Computed values

Calculations on the complex formed by H in an interstitial position and a substitutional Zn impurity at the Al site in aluminum nitride (AlN) (charge 0, atom: N with 3 Al at 1.85 to 1.88 Å and 1 Zn at 1.94 Å, 1.9 Å from the defect) with PBEsol ΔSCF on r²SCAN geometries (remark: such values missed their lab check) yield a N 1s core-level shift relative to the perfect crystal of -0.27 eV. With DFT-PBEsol, we obtain for the band of the bend of OH bonded to two Al (the lower in wavenumber of 2 such; one mode per cell) at the reacting site before the step O-H* + SiH3(NSi2H6) → O-SiH3* + disilazane on surface-hydroxylated α-Al2O3(0001) with bridge-bonded OH at an areal density of 15.3 nm⁻² (1.4 nm² cell) (remark: such values missed their lab check in r2SCAN+rVV10; less sure, as it couples to atoms that were held) a harmonic wavenumber of 751 cm^-1. With B3LYP-D4/C-PCM with 12 explicit outer waters, we obtain for the water-solvated anion CH3O3S⁻ (singlet; ligand, in any protonation state: methanesulfonate) a mean number of hydrogen bonds accepted from the solute by outer-shell water molecules of 0.0 and a mean number of HOH···solute hydrogen bonds from the outer waters of 5.7. With DFT-r2SCAN, we obtain for interstitial Ti in Al2Ti [Cmmm] (with the a axis shorter than b) a ΔV_rel, 216-site supercell of 28.1 Å³ and a d_min(defect–Al) of 2.44 Å. With r²SCAN+rVV10, we obtain for the reaction H(g) + CH3* → CH2* + H2(g) (abstraction by a radical) at a surface C atom at a step's edge on otherwise H-passivated 4H-SiC(0001) surface with bilayer-high steps (a neighbouring C bears H, 2.62 nm² cell) (remark: not checked against measurements) a reactant adsorption energy (negative if bound) of -0.07 eV, an energy change on going from the separated reactants to the separated products of -0.54 eV, a reaction energy to the adsorbed product state, referenced to the separated reactants, before desorption of -0.56 eV and an energy needed to release the adsorbed product into the gas phase of 0.03 eV. With CCSD(T)//ωB97X-D3(BJ), we obtain for gaseous ZrCl(OEt) (name: chloro(ethoxo)zirconium) (remark: not checked against measurements) a first VDE of the corresponding monoanion of 1.20 eV. Calculations on the reaction CuI* + Si(CH3)3* → Cu* + SiI(CH3)3* on Cu(111) with RPBE//rev-vdW-DF2 (remark: close to its periodic image, so may depend on the cell's size; the saddle is only one stage's, and another may be higher; DFT didn't follow the whole path) yield an activation barrier with respect to the separately adsorbed reactants of 1.28 eV. With r²SCAN+rVV10, we obtain for tetragonal (P42/nmc) HfO2 with La on 12.5% of the cation sites and compensating vacancies on 3.12% of the O sites, with the dopants clustered on neighbouring sites (stress-free, Hf28La4O62 cell) (remark: the tetragonal cell is distorted, and is tetragonal only on average) an effective number of nearest neighbors of La of 7.5, a mean bond distance of La to its bonded neighbours of 2.439 Å, an effective number of nearest neighbors of Hf of 6.5, a mean bond distance of Hf to its bonded neighbours of 2.131 Å, an effective number of nearest neighbors of O of 3.3 and a mean bond distance of O to its bonded neighbours of 2.149 Å. Calculations on Sn on Ga's site next to a vacancy of O in β-Ga2O3 [C2/m] (in its lowest form at each charge) with DD-r²SCAN (remark: not checked against measurements) yield a relaxation volume in charge state +1 with the Fermi level at the valence band maximum of 1.9 Å³, a trace of the relaxation volume tensor for q = +1, EF at the CBM of 9.1 Å³, a biaxial strain coefficient of the formation energy ((001) plane, tensile strain positive) in charge state +1, Fermi energy at the valence-band maximum of -51 meV/% and a slope of defect formation energy vs. tensile strain, uniaxial stress along [100], charge +1, Fermi level at the valence band edge of 19 meV/%. With ωB97X-D3(BJ), we obtain for the saddle point for the gas-phase Rh(CH2CHCH2)(CO)2 + Al(CH3)3 → Rh(CH3)(CO)2 + Al(CH2CHCH2)(CH3)2 ligand-exchange reaction (singlet path, step 1 of 2) a r(Al–C) for the bond made in the reaction of 2.19 Å and an Al-C MBO (bond formed on reaction) of 0.56. Calculations on the gas-phase dissociative ionization e⁻ + CHF2OCH3 → CHF2⁺ + OCH3 + 2 e⁻ (parent molecule: difluoromethyl methyl ether) with CCSD(T)//ωB97X-D3(BJ) yield a 0 K thermochemical threshold energy of 13.02 eV. With PBEsol + defect scattering theory, we obtain for Cu on Al's site in Ru2Al3 [I4/mmm] (the 2a Al site) (remark: not checked against measurements) a direction-averaged residual resistivity per atomic percent in the dilute limit of 28.3 μΩ cm per at.%. Calculations on an ordered monolayer of the thiol C6HF5S (R-SH → RS* + H*, R = pentafluorophenyl, H* on a surface anion) on bare monoclinic HfO2(-111) (3.44 molecules per nm², 3 per cell) with optB88-vdW on rev-vdW-DF2 geometries (remark: not checked against measurements) yield a grafting energy per molecule from the vapour onto the ungrafted surface (favourable when negative) of -1.81 eV. Calculations on the gas-phase dissociative electron attachment e⁻ + 1,3,5-C6H3F3 → C6H3F2⁻ (SMILES Fc1c[c]cc(F)c1) + F (parent molecule: 1,3,5-trifluorobenzene) with B2GP-PLYP-D3(BJ)//ωB97X-D3(BJ) (remark: not checked against measurements) yield a 0 K thermochemical threshold energy of 3.75 eV. Calculations on a Zn atom (bonded to 4 O; 3.17 Å from the defect) at an O vacancy holding one H (charge -1; as H on metal; the missing O was bonded to 2 In and 2 Zn; nearest metals Zn at 1.6 Å, In at 1.9 Å, Zn at 2.3 Å, In at 2.8 Å and Zn at 3.5 Å) in amorphous indium gallium zinc oxide with an atomic ratio of In:Ga:Zn = 1:1:2 with DFT-r2SCAN (remark: such values missed their lab check; a learned potential made the glass; metals trap two of the electrons, and in HSE06 such forms are almost never as stable as charge +1) yield a QCC C_Q for Zn-67 of 32.9 MHz and an asymmetry parameter of the nuclear quadrupole interaction of 0.59. Calculations on the reaction N-H* + TiCl4 → N-TiCl3* + HCl at a full inhibitor layer of acetic acid (bound by AcOH + NH2* → C2H3O2* + NH3; 4.3 per nm²) on amorphous Si3N4 with 4.3×10¹⁴ cm⁻² NH2 and 4.3×10¹⁴ cm⁻² NH (1.16 nm² cell, gas at 10 Pa) with transition-state theory on HSE06-D3(BJ)//r²SCAN+rVV10 (remark: not checked against measurements; its edge-sharing tetrahedra may be unusually reactive; one patch of a glass that a learned potential made; the slab has a lower form; with estimated vibrations) yield an Arrhenius activation energy of the reaction from the adsorbed state at 250 °C of 1.36 eV, a lg(k/s⁻¹) for the reaction starting from the adsorbed state, 250 °C of 0.0, a decadic logarithm of the reverse reaction rate constant, k in s⁻¹, at 250 °C of 8.5 and a log10 of the reactive sticking probability at 250 °C of -6.3. With r²SCAN+rVV10, we obtain for the reaction Al* + 3 F* + SiH4(g) → AlHF2(g) + SiH3F(g) at the added Al atom (originally bonded to 5 F) on α-AlF3(01-12) with one added AlF3 unit (1.92 nm² cell) (remark: this method missed its lab check on which materials etch) an overall reaction energy per atom removed of 3.98 eV. With PBEsol on HSE06 geometries, we obtain for Zr in an interstitial position in Si (charge 0, spin 1, about C3v symmetry, nucleus: Si with 4 Si at 2.31 to 2.49 Å and 1 Zr at 2.48 Å, 2.48 Å from the atom with the most spin) (remark: the ground state is unsure; not fully relaxed) a Voronoi spin population of the atom of 0.038 electrons. With RPBE//r²SCAN+rVV10, we obtain for the etch step *ReF5 + *F → ReF6(g) (the Re is an adatom, and takes F from the terrace) on Re(0001) with a terrace F density of 3.8 per nm² (1.05 nm² cell) (remark: not checked against measurements; the product is barely a minimum) a ΔE_rxn before desorption of the products of 1.10 eV. With rev-vdW-DF2, we obtain for the reaction SiHF3* → SiHF2* + F* on Ir(211) (remark: this method missed its lab check; it probably has a faster way to split; DFT didn't follow the whole path) an activation energy (Ea) relative to the adsorbed reactant state of 0.77 eV and a saddle-point energy with respect to the gaseous reactant of 0.51 eV. With B3LYP-D4/C-PCM with no outer waters, we obtain for [Zn(NH3)6]²⁺ in aqueous solution (octahedral, singlet) a nitrogen–hydrogen bond length for the most positive hydrogen of 1.023 Å, a zero-point energy (ZPE) of 591.3 kJ mol⁻¹, a harmonic wavenumber of the symmetric Zn–ligand stretch of 342 cm^-1 and a ligancy of Zn of 6. Calculations on the gas-phase dissociative electron attachment e⁻ + iPr-fmd → CH3CHNCHNCH(CH3)2 + CH3⁻ (parent molecule: the neutral radical of the N,N'-diisopropylformamidinato ligand) with B2GP-PLYP-D3(BJ)//ωB97X-D3(BJ) (remark: not checked against measurements) yield a 0 K thermochemical threshold energy of 0.97 eV. With B2GP-PLYP-D3(BJ)//ωB97X-D3(BJ), we obtain for gaseous Ta(OMe) (name: methoxotantalum) (remark: not checked against measurements; spin-contaminated) a vertical ionization energy of 6.52 eV, a vertical first electron affinity of 0.27 eV, an adiabatic electron affinity of 0.26 eV and a first VDE of the corresponding monoanion of 0.37 eV. Calculations on H_i migration in cubic vanadium carbide (VC) [Fm-3m, no. 225] (at the highest saddle for diffusion in three dimensions, H next to 2 C and 2 V) with DFT-r2SCAN (remark: run without spin, though r2SCAN would give the crystal moments) yield a minimum H-C distance of 1.41 Å, a minimum H-V distance of 1.69 Å, a H offset from the nearest ideal C position of 1.47 Å and a H jump distance of 1.19 Å. With DFT-PBEsol, we obtain for Cu ad-cluster of 5 atoms on Rh(111) (lowest form found, unreacted with the surface) (remark: the same calculation in r2SCAN+rVV10 missed its lab check) an energy released per atom when isolated adatoms aggregate into the cluster (positive if exothermic) of 0.38 eV, an E_detach (one atom to an isolated adatom) of 0.58 eV, a ΔE per atom relative to bulk metal of 0.27 eV, a cohesive energy per atom of the adsorbed cluster, including its bonding to the surface, vs. free atoms (positive = bound) of 3.80 eV and a splitting energy into 3-atom + 2-atom adsorbed clusters of 0.81 eV. Calculations on the reaction (CH3)3CN* → CH3C(CH2)(CH3)N* + H* on Si-terminated TaSi2(10-12) with rev-vdW-DF2 (remark: the surface itself rearranges) yield a C-H bond length in the transition state (breaking bond) of 1.57 Å, an imaginary frequency of the transition state (magnitude, rigid slab) of 1031 cm^-1, a net atomic Bader charges summed over the adsorbate in the transition state of -1.67 e and a ZPE correction to Ea,fwd of -0.18 eV. With rev-vdW-DF2//r²SCAN+rVV10, we obtain for the etch step *ZrF4 + HCl(g) → *ZrF4-Cl + H (on 1 O) (HCl splitting its H-Cl bond) on fluorinated monoclinic ZrO2(-111), with 18.0 F per nm² (at a site with one Zr that starts bonded to O at 1.97, O at 1.99, O at 2.24, F at 2.02, F at 2.07, F at 2.16 and F at 2.36 Å, 1.33 nm² cell) (remark: not checked against measurements; a lower path may exist; the saddle may be that of another motion; the surface is metastable, as it has a lower form) a forward barrier from the adsorbed state of 1.55 eV, a saddle-point energy relative to the separated-reactant asymptote of 1.22 eV and an effective barrier (largest energy rise from an earlier to a later state along the pathway) of 1.55 eV. With PBE0-D3(BJ)//ωB97X-D3(BJ), we obtain for the gas-phase ion-pair formation e⁻ + Si(NMe2)3(OEt) → Si(NMe2)2(OEt)⁺ + NMe2⁻ + e⁻ (remark: not checked against measurements) a 0 K thermochemical threshold energy of 8.96 eV. Calculations on gaseous TiBr4 (10 Pa in 100 Pa of N2) with PBE0-D3(BJ) (remark: not checked against measurements) yield a lg of the equilibrium fraction of formula units occurring as monomers at 100 °C of 0.0, a lg of the equilibrium fraction of formula units occurring as monomers at 200 °C of 0.0, a lg of the equilibrium fraction of formula units occurring as monomers at 300 °C of 0.0 and a lg of the equilibrium fraction of formula units occurring as monomers at 400 °C of 0.0. Calculations on the reaction [C4H12NSi]* + Ta(NMe2)5 → NMe2* + [C4H12NSi]Ta(NMe2)4* (Ta(NMe2)5 = pentakis(dimethylamido)tantalum) at a full inhibitor layer of bis(dimethylamino)dimethylsilane (bound by SiMe2(NMe2)2 → SiC4H12N* + C2H6N*; 1.3 per nm²) on bare W(110) (1.48 nm² cell, gas at 10 Pa) with transition-state theory on optB88-vdW//r²SCAN+rVV10 (remark: not checked against measurements; from a constrained structure, not a true saddle; with estimated vibrations) yield a lg(k/s⁻¹) for the reaction starting from the adsorbed state, 250 °C of -33.1. With r²SCAN+rVV10, we obtain for CF2 on Ru(0001) with every fcc hollow filled by H (coverage 0.99 per nm², reacted: CHF2 (with H from the surface, on Ru)) (remark: not checked against measurements; other products may be lower) an adsorption energy of the reacted state relative to the gas-phase molecule (negative if exothermic) of -2.02 eV. Calculations on the antiphase boundary on (110) in ZnS [F-43m] (after sliding sideways from the ideal structure, under 3% tensile strain along the plane's normal, counting the work against that constant stress) with DFT-r2SCAN (remark: not checked against measurements) yield a planar fault energy of 2483 mJ/m².